DFT results

## PbZrO$_{2}$Se (space group P4/mmm), external pressure of 12 GPa
r2SCAN results
hole mass (harmonic mean over directions): 0.165 m_e

## ordered Ga$_{0.2}$Al$_{0.8}$Sb (space group Imm2), +1% strain applied along the [010] axis
PBEsol results
hole mass (harmonic mean over directions): 0.143 m_e
energy relative to the unstrained cell: 0.680 meV/atom
uniaxial stress, positive in tension: 0.760 GPa

## ordered Sn$_{0.25}$Si$_{0.75}$O$_{2}$ (space group Fmm2), external pressure of 1 GPa
LDA results
remark: doubtful
hole mass (harmonic mean over directions): 1.971 m_e

## ZrTiO4 (space group P-4m2)
r2SCAN results
remark: doubtful
hole mass (harmonic mean over directions): 1.242 m_e

## Mg$_{2}$AsI (space group P3m1)
PBEsol results
remark: doubtful
hole mass (harmonic mean over directions): 0.294 m_e

## SnZr2SiO8 (space group Cmm2)
PBEsol results
hole mass (harmonic mean over directions): 2.056 m_e

## Cs$_{2}$LiVS$_{4}$ (space group Fddd)
r2SCAN results
hole mass (harmonic mean over directions): 2.269 m_e

## osmium tetroxide (OsO$_{4}$) (space group C2/c)
r²SCAN+rVV10 results
remark: doubtful
hole mass (harmonic mean over directions): 4.294 m_e

## PbBi$_{2}$TiO$_{6}$ (space group R32), external pressure of 6 GPa
r2SCAN results
hole mass (harmonic mean over directions): 0.678 m_e

## Li$_{5}$BiO (space group F$\bar{4}$3m), external pressure of 4 GPa
PBEsol results
hole mass (harmonic mean over directions): 0.170 m_e

## BAl7N8 (space group P3m1)
LAK results
hole mass (harmonic mean over directions): 0.882 m_e

## Na$_{3}$BaLuSe$_{4}$ (space group P$\bar{4}$3m), +1.5% strain along [001], no Poisson relaxation
PBEsol results
hole mass (harmonic mean over directions): 1.190 m_e
energy relative to the unstrained cell: 0.875 meV/atom
uniaxial stress, positive in tension: 0.682 GPa

## platinum dioxide (PtO$_{2}$), freestanding sheet
LDA results
hole mass (harmonic mean over directions): 3.468 m_e
mean in-plane Young's modulus of the sheet: 145.6 N/m

## ordered Sc$_{0.25}$Ga$_{0.25}$Al$_{0.5}$N (space group Pm), +4.5% (010) biaxial strain, out-of-plane dimension fixed
PBE results
remark: doubtful
hole mass (harmonic mean over directions): 1.363 m_e

## Cs$_{2}$PbO$_{3}$ (space group Cmc2$_{1}$), external pressure of 2 GPa
PBEsol+D3 results
remark: doubtful
hole mass (harmonic mean over directions): 2.448 m_e

## GeSiO4 (space group Cc), -0.8% biaxial strain in the (001) plane
PBEsol results
remark: doubtful
hole mass (harmonic mean over directions): 3.914 m_e

## PbGeO$_{2}$ (space group P4/nmm)
r²SCAN+rVV10 results
hole mass (harmonic mean over directions): 1.533 m_e

## SrAl$_{2}$TiO$_{6}$ (space group R32)
rSCAN results
hole mass (harmonic mean over directions): 1.337 m_e

## InGaSSe (space group Pm), -0.75% uniaxial strain along [100]
LDA results
hole mass (harmonic mean over directions): 0.179 m_e

## YIn$_{2}$Al$_{2}$N$_{5}$ (space group Cm), +2% strain applied along the [010] axis
rev-vdW-DF2 results
hole mass (harmonic mean over directions): 2.530 m_e

## MoSeTe (space group R3m)
PBEsol results
hole mass (harmonic mean over directions): 0.963 m_e

## ordered Mg$_{0.5}$Cd$_{0.5}$Te (space group P3m1), external pressure of 8 GPa
optB88-vdW results
hole mass (harmonic mean over directions): 0.333 m_e

## zinc-blende titanium carbide
PBEsol results
remark: doubtful
hole mass (harmonic mean over directions): 0.830 m_e

## Li$_{2}$SrGeS$_{4}$ (space group I$\bar{4}$2m), +1.6% biaxial strain parallel to (001)
PBE+D3 results
hole mass (harmonic mean over directions): 0.773 m_e
energy relative to the unstrained cell: 2.743 meV/atom
mean in-plane stress, positive in tension: 1.294 GPa